Calculated properties

## rhombohedral Sc2O3 (R3m, No. 160), +2.4% uniaxial strain along [11-20], other dimensions held
PBE results
remark: doubtful
effective mass of electrons: 0.93 mₑ